We ran MACE-MPA-0 (machine-learned potential) on Al₂CoFe₄ (R3̄m) and found that its lowest zone-center optical phonon frequency (negative if imaginary) is 149.3 cm^-1. We ran HSE06+D3(BJ) on C10H8Br2Cl2N2Pt (P-1) (at 4 GPa) and found that its lowest zone-center optical phonon frequency (negative if imaginary) is 53.51 cm^-1. We ran PET-MAD-S 1.6 (machine-learned potential) on IrAsTe (Pca2₁) and found that its lowest zone-center optical phonon frequency (negative if imaginary) is 96.39 cm^-1. We ran PET-OMAD-S (machine-learned potential) on Al₂MgB₆ (P6/mmm) and found that its lowest zone-center optical phonon frequency (negative if imaginary) is 240.3 cm^-1. When C₂N₂O₆S₂ (C2/c) (P = 3 GPa) is calculated with r2SCAN+D3(BJ), the lowest zone-center optical phonon frequency (negative if imaginary) is 70.14 cm^-1. We ran MACE-MPA-0 (machine-learned potential) on Pt₆NiCo (I4/mmm) and found that its lowest zone-center optical phonon frequency (negative if imaginary) is 75.75 cm^-1. When ZrMgN₂ (P3m1) is calculated with PBEsol, the lowest zone-center optical phonon frequency (negative if imaginary) is 153.2 cm^-1. We ran PBEsol on Ga4SnSb2Se (I-42m) and found that its lowest zone-center optical phonon frequency (negative if imaginary) is 49.86 cm^-1. When ZnSnPbSe₃ (Imm2) is calculated with SevenNet-0 (machine-learned potential), the lowest zone-center optical phonon frequency (negative if imaginary) is -91.72 cm^-1. We ran PBEsol on Ni₂MgB₂ (I4/mmm) and found that its lowest zone-center optical phonon frequency (negative if imaginary) is 219.7 cm^-1. We ran MACE-MPA-0 (machine-learned potential) on TiTa₂Hf₃N₆ (P3m1) and found that its lowest zone-center optical phonon frequency (negative if imaginary) is 58.63 cm^-1. When Pt₃SnMoSe₁₀ (P3m1) is calculated with GFN1-xTB (tight binding), the lowest zone-center optical phonon frequency (negative if imaginary) is -114.3 cm^-1. When CsSrH3 (Pm-3m) (+2% uniaxial strain along [001], other dimensions held) is calculated with PBEsol, the lowest zone-center optical phonon frequency (negative if imaginary) is 60.08 cm^-1, the mean electronic dielectric constant ε∞ is 3.412, the static refractive index n(0) averaged over directions is 1.847 and the optical birefringence (extraordinary minus ordinary) is 0.002. When MoPt4Ni3 (I4/mmm) is calculated with PET-OMat-S (machine-learned potential), the lowest zone-center optical phonon frequency (negative if imaginary) is 78.30 cm^-1. We ran vdW-DF-C09 on GaLuO₃ (Pm3̄m) and found that its lowest zone-center optical phonon frequency (negative if imaginary) is -162.5 cm^-1. We ran PBEsol on Al₅RuSc (P4/mmm) and found that its lowest zone-center optical phonon frequency (negative if imaginary) is 170.3 cm^-1.